* F⁻ formation from gaseous SbF4 by electron-induced ion-pair dissociation, leaving SbF3⁺: PBE0-D3(BJ)//ωB97X-D3(BJ) (remark: not checked against measurements) thermochemical threshold energy at 0 K 10.34 eV
* amorphous SiO2 with 4.1 OH per nm², reaction [C4H9O3P]H* + Hf(MeCp)2Me(OMe) → [C4H9O3P]Hf(MeCp)2(OMe)* + CH4 (Hf(MeCp)2Me(OMe) = methoxo(methyl)bis(methylcyclopentadienyl)hafnium) at a full inhibitor layer of butylphosphonic acid (bound by BuPO3H2 + OH* → PC4H10O3* + H2O; 3.4 per nm²), less one molecule per cell,, 1.45 nm² cell, gas at 10 Pa: transition-state theory on optB88-vdW//r²SCAN+rVV10 (remark: not checked against measurements; from a constrained structure, not a true saddle; one patch of a glass that a learned potential made; the slab has a lower form; the true top may be higher; with estimated vibrations) Arrhenius activation energy of the reaction from the adsorbed state (250 °C) 0.65 eV, log10 of the rate constant of the reaction from the adsorbed state in s⁻¹ (250 °C) 4.9, log10 of the reverse rate constant in s⁻¹ (250 °C) -7.5, log10 of the reaction probability per collision (250 °C) -2.5